Calculated properties

Task: estimate the HISS result for the Zn_In defect in AuInSn in F4̄3m (1 in 8) (remark: doubtful).
Answer: density of states within about 0.4 eV of the Fermi level 0.247 states/eV per atom

Q: What does sX-LDA give for the (10-10) surface of Ca3N2 in R-3c (3.5 Å film) (remark: doubtful: it includes the strain energy of another functional's geometry)?
A: The surface energy is 0.8 J/m2.

Q: What does DFT-r2SCAN give for the (112̄0) face of SrCoNi₂ in R3̄m (8.0 Å film)?
A: The magnetic moment is 0.7 μB/atom.

Q: What does DFT-HSE06 give for the (110) surface of Pd5Zn4Al in P4/mmm (6.6 Å film) (remark: doubtful: it includes the strain energy of another functional's geometry)?
A: The surface energy is 1.2 J/m2.

Q: What does optB88-vdW give for the (010) surface of Hf3Ti2C5 in Immm (9.0 Å film)?
A: The work function is 4.4 eV.

Task: estimate the DFT-HSE06 result for the neutral V_Ga defect in BaAu₃Ga₂ in P6/mmm (36-atom cell).
Answer: density of states within about 0.4 eV of the Fermi level 0.396 states/eV per atom

Q: What does MACE-MPA-0 (machine-learned potential) give for La₂SbTe₃ in P4/nmm?
A: The formation energy is -1.4 eV/atom.

Task: estimate the DFT-PBEsol result for a neutral Mg vacancy in MgCdZn2O4 in I-42m (32-atom cell).
Answer: net spin moment of the cell 1.937 μB and largest spin moment on one atom 0.284 μB

Task: estimate the HSE06+D3(BJ) result for Te substituting for S (site 1 of 4) in Ga5Al3Se4S4 in P3m1 (1 in 12) (remark: doubtful: it includes the strain energy of another functional's geometry).
Answer: substitution energy 1.4 eV

Q: What does SCAN+rVV10 give for CuInTe2 in I-42d?
A: The calculated widest gap near the Fermi level is 0.208 eV and the calculated gap between filled and empty levels is 0.208 eV.
Experiment gives CuInTe2 (I-42d) a band gap of 0.95 eV (chalcopyrite, 298 K).

Task: estimate the DFT-HSE06 result for Cs2NaCrF6 in Fm-3m.
Answer: lattice constant a 8.760 Å, density 4.493 g/cm³, mean distance to the nearest neighbour 2.218 Å and shortest distance between two atoms 1.930 Å
Experiment gives it a = 8.706 Å (cubic elpasolite, high-pressure form).

Task: estimate the DFT (LDA) result for the I_S defect in HfSnS₂Te₂ in P3̄m1 (1 in 8) (remark: doubtful: it includes the strain energy of another functional's geometry).
Answer: substitution energy 0.3 eV

Task: estimate the DFT-PBEsol result for Sn substituting for Al in VMnFeAl in F-43m (1 in 8).
Answer: density of states within about 0.4 eV of the Fermi level 0.787 states/eV per atom, spin polarisation near the Fermi level -51.54 %, net spin moment of the cell 6.57 μB and largest spin moment on one atom 0.738 μB

Task: estimate the BEEF-vdW result for Nb₃WC₄ in Fmm2.
Answer: density of states within about 0.4 eV of the Fermi level 0.617 states/eV per atom

Q: What does DFT-r2SCAN give for HgZn₂SeTe₂ in Cm?
A: The formation energy is -0.5 eV/atom.

Task: estimate the WC result for the (101̄0) face of Sc₃Pd₂Al₃Si in P6̄2m (18.4 Å film).
Answer: work function 3.1 eV

Q: What does DFT-HSE06 give for the Pb_Au defect in purple plague (AuAl₂) in Fm3̄m (1 in 16) (remark: doubtful)?
A: The density of states within about 0.4 eV of the Fermi level is 0.258 states/eV per atom.

Q: What does DFT-PBEsol give for the Re_Cu defect in orthorhombic SrCuO₂ (1 in 8)?
A: The density of states within about 0.4 eV of the Fermi level is 0.232 states/eV per atom, the spin polarisation near the Fermi level is 23.24 %, the net spin moment of the cell is 1.691 μB and the largest spin moment on one atom is 0.476 μB.

Q: What does DFT-PBEsol give for the (010) face of Ba₂IrO₃ in Immm (8.0 Å film)?
A: The calculated band gap is 0.0 eV.

Task: estimate the DFT-r2SCAN result for Nb₅Ir₄Pd in P4/mmm.
Answer: formation energy -0.5 eV/atom

Q: What does DFT-r2SCAN give for the (0001) face of TiCo₃ in P6₃/mmc (14.4 Å film) (remark: doubtful)?
A: The work function is 4.9 eV.

Task: estimate the DFT-r2SCAN result for BaIr₂Sn₂ in I4/mmm.
Answer: lattice constant a 4.479 Å, lattice constant c 12.01 Å, density 10.47 g/cm³, mean distance to the nearest neighbour 2.812 Å and shortest distance between two atoms 2.624 Å

Task: estimate the PBEsol+D3(BJ) result for Cd₃ZnS₃Te in R3m.
Answer: calculated smallest direct gap 0.714 eV

Q: What does DFT-HSE06 give for the Si_Al defect (site 2 of 3) in InAl₃N₂P₂ in P3m1 (1 in 12)?
A: The density of states within about 0.4 eV of the Fermi level is 0.109 states/eV per atom.